{"formula": "B2Ta3", "sg": "P4/mbm, no. 127", "case": "DFT-r2SCAN optimised crystal structure", "xc": "DFT (PBEsol)", "ρ₀λ product along a (constant mean free path approximation) [×10⁻¹⁶ Ω m²]": 17.5, "resistivity–mean free path product for transport along c, constant-λ approximation [×10⁻¹⁶ Ω m²]": 11.1, "resistivity-mean free path product ρλ in the constant-λ approximation (from the orientationally averaged conductivity) [×10⁻¹⁶ Ω m²]": 14.7}
{"formula": "AuSi3Sr", "sg": "I4mm, no. 107", "case": "DFT-r2SCAN optimised crystal structure", "xc": "hybrid DFT (HSE06)", "ρ₀λ product along a (constant mean free path approximation) [×10⁻¹⁶ Ω m²]": 13.9, "resistivity–mean free path product for transport along c, constant-λ approximation [×10⁻¹⁶ Ω m²]": 59.8, "resistivity-mean free path product ρλ in the constant-λ approximation (from the orientationally averaged conductivity) [×10⁻¹⁶ Ω m²]": 18.7}
{"formula": "CuHf2Si4", "sg": "Cmcm, no. 63", "case": "structure optimized with r2SCAN, axes chosen so that b > a > c", "xc": "hybrid DFT (HSE06)", "ρ₀λ product along a (constant mean free path approximation) [×10⁻¹⁶ Ω m²]": 16.1, "ρ₀λ product along b (constant mean free path approximation) [×10⁻¹⁶ Ω m²]": 52.3, "resistivity–mean free path product for transport along c, constant-λ approximation [×10⁻¹⁶ Ω m²]": 20.4, "resistivity-mean free path product ρλ in the constant-λ approximation (from the orientationally averaged conductivity) [×10⁻¹⁶ Ω m²]": 23.1}
{"formula": "Cu3Mg2Si", "sg": "P6_3/mmc, no. 194", "xc": "LAK", "remark": "not checked against measurements", "ρ₀λ product along a (constant mean free path approximation) [×10⁻¹⁶ Ω m²]": 20.6, "resistivity–mean free path product for transport along c, constant-λ approximation [×10⁻¹⁶ Ω m²]": 9.31, "ρλ averaged over directions at constant λ [×10⁻¹⁶ Ω m²]": 14.7}
{"formula": "HgK", "sg": "P-1, no. 2", "case": "crystal structure from r²SCAN, cell edges a, b, c in order of increasing length", "xc": "DFT (r2SCAN)", "resistivity-mean free path product ρλ in the constant-λ approximation (from the orientationally averaged conductivity) [×10⁻¹⁶ Ω m²]": 40.6}
{"formula": "I2La", "sg": "I4/mmm, no. 139", "case": "DFT-r2SCAN optimised crystal structure", "xc": "hybrid DFT (HSE06)", "remark": "without dispersion, so weakly bound layers or chains may lie too far apart", "ρ₀λ product along a (constant mean free path approximation) [×10⁻¹⁶ Ω m²]": 28.2, "resistivity–mean free path product for transport along c, constant-λ approximation [×10⁻¹⁶ Ω m²]": 1310, "resistivity-mean free path product ρλ in the constant-λ approximation (from the orientationally averaged conductivity) [×10⁻¹⁶ Ω m²]": 41.9}
{"formula": "Zintl phase NaTl", "case": "DFT-r2SCAN optimised crystal structure", "xc": "hybrid DFT (HSE06)", "remark": "the lattice has imaginary phonons at 295 K in one or more functionals", "ρ₀ × λ, isotropic constant electron mean free path [×10⁻¹⁶ Ω m²]": 25.4}
{"formula": "TiBe", "sg": "Pm-3m", "case": "r2SCAN structure", "xc": "DFT (PBEsol)", "ρ₀ × λ, isotropic constant electron mean free path [×10⁻¹⁶ Ω m²]": 32.8}